{"compound": "Cs3AsTe3(1 1 1) surface", "space_group": "C2/c", "method": "r²SCAN+rVV10", "surface energy [J/m2]": 0.2}
{"compound": "TbThSe2(10-17) surface", "space_group": "R-3m", "method": "DFT-PBEsol", "surface energy [J/m2]": 0.9}
{"compound": "Li5Sr3Si4", "space_group": "P-6", "system": "(12-30) surface", "method": "r²SCAN+rVV10", "surface energy [J/m2]": 0.3}
{"compound": "CsAlSi16(1 1 0) surface", "space_group": "Fd-3m", "method": "DFT-r2SCAN", "remark": "may be polar", "surface energy [J/m2]": 1.1}
{"compound": "Cd2Ge2As3P", "space_group": "C2", "system": "(110) surface", "method": "r²SCAN+rVV10", "surface energy [J/m2]": 0.8}
{"compound": "InAl4N5", "space_group": "Cmc21", "system": "(100) surface", "method": "r²SCAN+rVV10", "surface energy [J/m2]": 2.4}
{"compound": "vanadium difluoride(0 0 1) surface", "space_group": "Pbcn", "method": "DFT-r2SCAN", "surface energy [J/m2]": 0.9}
{"compound": "zinc-blende aluminium antimonide(1 0 0) surface", "method": "r²SCAN+rVV10", "surface energy [J/m2]": 1.0}
{"compound": "Li5Ni4GaTi2O12(1 1 2) surface", "space_group": "C2", "method": "DFT-r2SCAN", "surface energy [J/m2]": 1.3}
{"compound": "PtSe", "space_group": "P42/mmc", "system": "(101) surface", "method": "DFT-r2SCAN", "surface energy [J/m2]": 0.7}
{"compound": "TiWRu4ZnSn", "space_group": "P4/mmm", "system": "(100) surface", "method": "DFT-r2SCAN", "surface energy [J/m2]": 2.4}
{"compound": "ordered Cs2Te1.5S1.5(2 1 0) surface", "space_group": "P2_1/m", "method": "r²SCAN+rVV10", "surface energy [J/m2]": 0.3}
{"compound": "Na2LaSbS4(1 1 -1) surface", "space_group": "C2", "method": "r²SCAN+rVV10", "remark": "may be polar", "surface energy [J/m2]": 0.6}
{"compound": "ScIn3Ti2Se10", "space_group": "C2/m", "system": "(111) surface", "method": "r²SCAN+rVV10", "surface energy [J/m2]": 0.5}
{"compound": "ZnAl2Te4", "space_group": "I-4", "system": "(101) surface", "method": "DFT-r2SCAN", "remark": "may be polar", "surface energy [J/m2]": 0.4}
{"compound": "V3B7(11-21) surface", "space_group": "P6/m", "method": "DFT-r2SCAN", "surface energy [J/m2]": 2.8}
{"compound": "CsFeAlH6(10-12) surface", "space_group": "P312", "system": "spin-unpolarized", "method": "r²SCAN+rVV10", "remark": "may be polar", "surface energy [J/m2]": 0.6}
{"compound": "Ga9Al3O17", "space_group": "R3m", "system": "(01-15) surface", "method": "DFT-r2SCAN", "surface energy [J/m2]": 1.2}
{"compound": "MgGaAlO4(2 1 0) surface", "space_group": "P4_122", "method": "DFT-r2SCAN", "surface energy [J/m2]": 1.6}
{"compound": "Ag2InAlTe4", "space_group": "I-4", "system": "(102) surface", "method": "r²SCAN+rVV10", "surface energy [J/m2]": 0.5}
{"compound": "Fe3CoSi4(20-21) surface", "space_group": "P3", "method": "DFT-PBEsol", "surface energy [J/m2]": 2.7}
{"compound": "ordered ScGaTi2Ta0.25Nb0.75SbO12(0 1 0) surface", "space_group": "Cm", "method": "DFT-r2SCAN", "surface energy [J/m2]": 1.1}
{"compound": "LiAuGe2Cl6", "space_group": "R-3", "system": "(10-11) surface", "method": "DFT-r2SCAN", "surface energy [J/m2]": 0.0}
{"compound": "PdPt4S5(1 0 3) surface", "space_group": "P4_2/mmc", "method": "DFT-r2SCAN", "surface energy [J/m2]": 1.1}